DFT results

We ran rev-vdW-DF2 on Ru(C₆H₆) adsorbed on Ru/Si-terminated CsCl-type RuSi(110) precovered with 14.4 Si per nm² (0.97 nm² of surface per periodic cell) (remark: the surface itself rearranges) and found that its shortest bond from adsorbate Ru to surface Si is 2.31 Å, its longest Ru-C bond length within the adsorbate is 2.29 Å and its C-C bond length within the adsorbate is 1.42 Å.